Compound	Case	Theory	Remark	Optical permittivity perpendicular to c	Optical permittivity along c
wurtzite Al₀.₇₅Sc₀.₂₅N:Zn (18.8% of cation sites) with compensating N vacancies (6.25% of N sites)	stress-free, one quasi-random Al27Sc12Zn9N45 cell	DFT-LDA	the same calculation in r2SCAN+rVV10 missed its lab check	5.48	5.89